First-principles data

Calculations on gaseous CF2ClBr⁻ (doublet, anion of: bromochlorodifluoromethane) with ωB97X-D3(BJ) yield a C–F distance (center to ligand) of 1.345 Å, an internuclear separation R(C–Cl) of 1.808 Å, an internuclear separation R(C–Br) of 2.644 Å, a Br–C–Cl valence angle of 120 degrees, a smallest angle between C–Br and C–F bonds at the same C atom of 106 degrees and a largest angle subtended at C by Br and F of 107 degrees.

With HISS, we obtain for a peroxy linkage formed by self-trapped holes (charge state +2) in an amorphous oxide of In and Zn in the atomic ratio 1:5 (on atoms within a few Å of an O site at the top of the valence band, originally bonded to Zn at 1.97 Å, Zn at 1.98 Å, Zn at 2.09 Å, In at 2.10 Å, Fermi level at the conduction band minimum, against the perfect film) (remark: a learned potential made the glass; not checked against measurements, and a related check on crystals missed; one site in one model) an E_form, charge state +2 of 3.77 eV.

With DFT-PBEsol, we obtain for perovskite SrTiO3 ((001) film at -1% biaxial strain, space group I4cm) (remark: not checked against measurements) an E(strained) − E(stress-free) of 5.3 meV per formula unit and an average in-plane stress (tensile positive) of -2.0 GPa.

Calculations on RuO2_ads on ruthenium (0001) with optB88-vdW//rev-vdW-DF2 (remark: the same calculation in rev-vdW-DF2 missed its lab check) yield an adsorption energy E_ads (negative = bound) of -4.96 eV and a formation energy with Ru(s), H2O(g) and H2(g) as reference states of 0.81 eV.

Calculations on Ge on Al's site in α-Al2O3 [R-3c] (charge -2, spin 1/2, about C3 symmetry, nucleus: O with 3 Al at 1.78 to 1.86 Å, 2.73 Å from the atom with the most spin, mean of 3 alike) with DFT-HSE06 (remark: this charge is never the stable one) yield a l = 1 component of the spin population in the atom's PAW sphere of 0.020 electrons.

With transition-state theory with Eckart tunneling on ωB97M-V//ωB97X-D3(BJ), we obtain for the gas-phase reaction MoO2Br2 + cyclo[NHSiH2NHSiH2] → MoO2(cyclo[NSiH2NHSiH2])Br + HBr (second reactant: a molecular model of a silazane ring of two Si; surface modeled: silicon nitride) (remark: not checked against measurements; a structure keeps a stray imaginary mode) a log10(k∞/k_coll) at 100 °C of -12.6, a log10(k∞/k_coll) at 200 °C of -11.2, a log10(k∞/k_coll) at 300 °C of -10.2 and a log10(k∞/k_coll) at 400 °C of -9.5.

With DFT (LDA), we obtain for Al-doped anatase TiO2 with 2 Al substituting for Ti and 1 oxygen vacancy per 8 formula units (lowest arrangement found, (101) film at 0% biaxial strain, space group P-1, the ideal anatase cell's axes) (remark: not checked against measurements; the anatase cell is partly reconstructed; for one orientation of the dopants; its symmetry isn't settled) a unit cell parameter a of 3.392 Å, a b-axis lattice constant of 3.578 Å, a lattice constant c of 10.212 Å, a volume per f.u. of 30.12 Å³ and a max. cell-angle deviation from 90° of 13.0 degrees.

Calculations on the bond scission of adsorbed Ta(CH3)I4 that gives TaI4* and CH3* on the Al-terminated (110) surface of Al3Ta with harmonic transition-state theory on optB88-vdW//rev-vdW-DF2 (remark: the same calculation in rev-vdW-DF2 missed its lab check on barriers) yield a log10 of the forward rate constant in s⁻¹ at 200 °C of 9.7, a log10 of the forward rate constant in s⁻¹ at 300 °C of 10.2, a log10 of the forward rate constant in s⁻¹ at 400 °C of 10.5 and a common logarithm of the rate constant of the back reaction in s⁻¹ per site, at 300 °C and unit coverages of -0.1.

Calculations on free-standing rs-MgO(210) (bulk space group Fm-3m, thickness of 5 cation layers) (pristine surface) with r²SCAN+rVV10 (remark: not checked against measurements) yield an out-of-plane distance between metal-ion layers 1 and 2, numbered from each free surface and averaged over the two of 0.901 Å and an out-of-plane distance between metal-ion layers 2 and 3, numbered from each free surface and averaged over the two of 0.895 Å.

With HSE06 on r²SCAN geometries, we obtain for a Ga atom (bonded to 4 O; 2.94 Å from the defect) at interstitial H (charge -1; as a hydroxyl; nearest metals Zn at 2.4 Å, Zn at 2.4 Å, Ga at 2.5 Å, In at 2.9 Å and Ga at 2.9 Å) in low-density amorphous InGaZnO4 (5.53 g/cm³) (remark: such values missed their lab check; a learned potential made the glass; metals trap two of the electrons, and in HSE06 such forms are almost never as stable as charge +1; includes a lasting rearrangement of the glass) a C_Q(⁷¹Ga) of -18.0 MHz.

Calculations on gaseous ReOF2 (name: difluorooxorhenium) with ωB97M-V without VV10//ωB97X-D3(BJ) (remark: not checked against measurements) yield an electronic contribution to the mean static polarizability of 6.16 Å³.

Calculations on the removal of one surface atom as SiH3(g) on Si(110), with one H on each top Si atom, after adsorbing 3.2 H per nm² (1.25 nm² cell) with RPBE//r²SCAN+rVV10 (remark: not checked against measurements; a rebuilt layer, which a real surface needn't reach; an upper bound) yield a ΔE_rem (minimum over sites found, any ligands supplied by the surface) of 2.54 eV.

Calculations on GaPtLu [#62] (at the r2SCAN equilibrium geometry, lattice constants ordered b < a < c) with r²SCAN + spin-orbit coupling + Boltzmann transport with a constant relaxation time (remark: the same calculation in r2SCAN missed its lab check on Hall coefficients for a constant mean free path; a component's sign depends on the scattering that is assumed; so anisotropic that a polycrystal's value can lie far from the mean) yield an ordinary Hall coefficient R0 at 295 K in a weak field parallel to a (negative for electron-like carriers) of 4.85 ×10⁻¹⁰ m³/C, a weak-field ordinary Hall coefficient at 295 K with the magnetic field along the b axis of 2.42 ×10⁻¹⁰ m³/C, an ordinary weak-field Hall coefficient at 295 K with the field along the c axis (negative for electron-like carriers) of 0.756 ×10⁻¹⁰ m³/C and a directionally averaged low-field Hall coefficient R0 at T = 295 K of 2.67 ×10⁻¹⁰ m³/C.

Calculations on a C interstitial (C_i) in ceria (CeO2) [#225] with DFT-HSE06 (remark: this charge state isn't settled) yield a nearest-neighbour distance dNN of C (neighbour: O), charge +4 of 1.27 Å, a nearest-neighbour distance dNN of C (neighbour: O), charge +3 of 1.28 Å and a nearest-neighbour distance dNN of C (neighbour: O), charge 0 of 1.35 Å.

Calculations on the reaction CO* → C* + O* on Ni/Si-terminated NiSi(111) precovered with 13.0 Si per nm² (periodic surface cell of 1.16 square nanometres) with harmonic transition-state theory on optB88-vdW//rev-vdW-DF2 (remark: the same calculation in rev-vdW-DF2 missed its lab check on clean surfaces' barriers; the surface itself rearranges) yield a log10 of the forward rate constant in s⁻¹ at 200 °C of 7.1, a log10 of the forward rate constant in s⁻¹ at 300 °C of 8.0, a log10 of the forward rate constant in s⁻¹ at 400 °C of 8.6, a common logarithm of the rate constant of the back reaction in s⁻¹ per site, at 300 °C and unit coverages of -5.2 and a log10 of the reaction probability per incident gas molecule at 300 °C of -6.1.

With PBEsol on HSE06 geometries, we obtain for the model's 12 Al atoms bonded to four As in the Al0.25Ga0.75As in a stack of pseudomorphic Al0.25Ga0.75As/GaAs(001) (remark: atoms' shifts narrowly missed their lab check; one small model of the interface; the alloy is an ordered stand-in; the frozen core made Al's shifts 12% off in test molecules) an average initial-state aluminum 2p core-level binding energy shift with respect to the mean line position within the Al0.25Ga0.75As of 0.00 eV, a minimum aluminum 2p binding energy shift excluding final-state effects, measured from the average line inside the Al0.25Ga0.75As of 0.00 eV and a maximum initial-state chemical shift of the Al 2p binding energy from its average inside the Al0.25Ga0.75As of 0.00 eV.

With r²SCAN-D4//ωB97X-D3(BJ), we obtain for the gas-phase ion-pair formation e⁻ + TeCl(SMe) → Te(SMe)⁺ + Cl⁻ + e⁻ (remark: not checked against measurements; a ground state's spin is unsure) an Eth (thermochemical, 0 K) of 7.15 eV.

With r²SCAN-D4//ωB97X-D3(BJ), we obtain for the product complex for the gas-phase abstraction reaction MoCl4 + SiH3 → MoCl3 + SiH3Cl (2S + 1 = 4) (remark: not checked against measurements) a ΔH(298 K) relative to separated reactants of -104.6 kJ/mol.

Calculations on gaseous [LiH]2 (name: lithium hydride dimer) with ωB97X-D3(BJ) yield a harmonic wave number ν̃ of vibration 1 of 6 in order of increasing energy of 539 cm^-1, a harmonic wave number ν̃ of vibration 2 of 6 in order of increasing energy of 629 cm^-1, a harmonic wave number ν̃ of vibration 3 of 6 in order of increasing energy of 925 cm^-1, a harmonic wave number ν̃ of vibration 4 of 6 in order of increasing energy of 1010 cm^-1, a harmonic wave number ν̃ of vibration 5 of 6 in order of increasing energy of 1089 cm^-1 and a harmonic wave number ν̃ of vibration 6 of 6 in order of increasing energy of 1213 cm^-1.

Calculations on the O atom (of those within 4 Å) whose 1s level changes most at interstitial H (charge -1) in In-Ga-Zn oxide (amorphous, 4:2:3 metal atomic ratio) with DFT-r2SCAN (remark: such values missed their lab check; a learned potential made the glass; some sites include a lasting rearrangement of the glass; most sites probably have a lower form) yield an absolute value of C_Q(¹⁷O), averaged over 23 sites of 3.52 MHz, a lowest absolute value of C_Q(¹⁷O) across 23 sites of 1.35 MHz, a highest absolute value of C_Q(¹⁷O) across 23 sites of 5.67 MHz and a 1σ scatter of absolute ¹⁷O C_Q values over 23 sites of 1.29 MHz.

Calculations on the electron-induced fragmentation of a free Sb(SiH3) molecule into a singly charged antimony cation, neutral SiH3 and 2 outgoing electrons with PBE0-D3(BJ)//ωB97X-D3(BJ) (remark: not checked against measurements; an atom's spin-orbit lowering may be too small) yield an Eth (thermochemical, 0 K) of 10.97 eV.

Calculations on one Ne atom on free-standing monolayer h-BN with a ten-atom hole (two fused rings) whose 8 rim atoms each carry one H (the relaxed defect's two sides differ, and one is called the upper) with transition-state theory on RPBE-D3(0) on r²SCAN+rVV10 geometries (remark: not checked against measurements; rough, by a factor of ten or more; no tunnelling) yield a common logarithm of the passage rate in s⁻¹ through one opening from gas at 1 bar and 25 °C of 6.8 and a common logarithm of the passage rate in s⁻¹ through one opening from gas at 1 bar and 400 °C of 6.8.

With transition-state theory on rev-vdW-DF2//r²SCAN+rVV10, we obtain for the etch step (*N)SiF3 + H2O(g) → *NH + SiF3(OH)(g) (H2O breaking the last Si-N back bond; once the site has reacted with 2 HF) on amorphous Si3N4 with 4.3 F and 4.3 NH per nm² (at the Si that starts bonded to F at 1.57, F at 1.57, F at 1.58 and N at 1.68 Å, whose 1.68 Å bond breaks, 1.16 nm² cell) (remark: r2SCAN+rVV10 missed its lab check on barriers; a higher saddle may lie on the way; its edge-sharing tetrahedra may be unusually reactive; one patch of a glass that a learned potential made; one site of one small amorphous model; the reference surface relaxed to a lower form; the surface is metastable, as it has a lower form) a decadic logarithm of the barrier-crossing frequency per vacant site in s⁻¹ from the gas at 1 Torr and 25 °C of -8.4, a decadic logarithm of the barrier-crossing frequency per vacant site in s⁻¹ from the gas at 1 Torr and 250 °C of -4.1, a decadic logarithm of the barrier-crossing frequency per vacant site in s⁻¹ from the gas at 1 Torr and 600 °C of -1.6, a log10 of the rate constant in s⁻¹ for reaction from the adsorbed state at 25 °C of -7.7, a log10 of the rate constant in s⁻¹ for reaction from the adsorbed state at 250 °C of 0.8 and a log10 of the rate constant in s⁻¹ for reaction from the adsorbed state at 600 °C of 5.3.

Calculations on a full inhibitor layer of CF3C2H4SH (bound by CF3C2H4SH → C3H4SF3* + ½ H2) on W(110) (clean surface) (1.48 nm² supercell, coverage of 6.1 molecules/nm²) with r²SCAN+rVV10 (remark: its electronic state is in doubt) yield a work function of 5.39 eV.

With ωB97M-V//ωB97X-D3(BJ), we obtain for the gas-phase dissociative ionization e⁻ + FeCpCl(CO)2 → FeCp(CO)2 + Cl⁺ + 2 e⁻ (remark: not checked against measurements) an Eth (thermochemical, 0 K) of 16.06 eV.

Calculations on C [Fd-3m] (in shear on (111) along [1-10], other stresses relaxed) with DFT-r2SCAN (remark: on a k-mesh that may miss the band edges) yield a calculated band gap at 0% shear strain of 4.36 eV, a calculated band gap at 1.4% shear strain of 4.11 eV, a calculated band gap at 3.5% shear strain of 3.72 eV, a calculated band gap at 7% shear strain of 3.03 eV, a calculated band gap at 10.5% shear strain of 2.30 eV and a calculated band gap at 14% shear strain of 1.50 eV.

With rev-vdW-DF2, we obtain for H2S adsorbed on bare θ-TaN(0001), ending in Ta (coverage 1.12 per nm², reacted: split into S (on Ta) and 2 × H (on Ta), 2 S-H bonds opened) (remark: the same calculation in r2SCAN+rVV10 missed its lab check; the surface is metastable, as it has a lower form; other products may be lower) a reactive adsorption energy E_ads vs. gas-phase adsorbate (more negative = stronger binding) of -6.35 eV.

With r²SCAN+rVV10, we obtain for polar orthorhombic (Pca21) HfO2 with Mo on 6.25% of the cation sites and compensating vacancies on 3.12% of the cation sites (stress-free, one quasi-random Hf29Mo2O64 cell) (remark: not checked against measurements) a tr(ε∞)/3 of 4.95.

Calculations on SiCl3N(CH3)2(ads) → SiCl2N(CH3)2(ads) + Cl(ads) on Si-terminated NbSi2(10-12) with optB88-vdW//rev-vdW-DF2 (remark: not checked against measurements) yield a reaction energy relative to isolated adsorbed species, without coadsorbate interactions of -1.38 eV.

With transition-state theory on r²SCAN+rVV10, we obtain for the reaction Hf-O + H2 → Hf-H + H-O of one molecule with one Hf-O bond in non-crystalline HfO2 (attack on the Hf of an HfO6 unit at one 2.35 Å bond chosen for a low saddle point, leaving O shared by 3 Hf at 101° and 139° to that bond) (remark: not checked against measurements; a learned potential made the glass; the search is unsure in glasses with a metal; no tunnelling or back reaction) a log₁₀ of the elementary-step rate constant in s⁻¹ once the molecule has reached the bond, at 400 °C of 10.6, a log₁₀ of the pseudo-first-order rate constant per bond in s⁻¹, in equilibrium with gas at 1 bar and 400 °C of 0.3, a log₁₀ of the elementary-step rate constant in s⁻¹ once the molecule has reached the bond, at 900 °C of 11.4 and a log₁₀ of the pseudo-first-order rate constant per bond in s⁻¹, in equilibrium with gas at 1 bar and 900 °C of 2.9.

Calculations on an O atom (bonded to 3 In and 1 Ga; 1.86 Å from the defect) at an O vacancy (charge +2; the missing O was bonded to 2 In and 1 Ga; nearest metals Ga at 1.9 Å, In at 2.2 Å, In at 2.2 Å, In at 3.4 Å and In at 3.8 Å) in In-Ga-Zn oxide (amorphous, 3:1:1 metal atomic ratio) with LAK on r²SCAN geometries (remark: such values missed their lab check; a learned potential made the glass; includes a lasting rearrangement of the glass) yield a ¹⁷O quadrupolar coupling constant C_Q of 2.95 MHz.

With r²SCAN+rVV10, we obtain for an isolated Ag adatom on the bare GaN(10-10) surface (remark: this method missed its lab check on metal adatoms) an adsorption energy referenced to the isolated gas-phase atom (negative if bound) of -1.700 eV.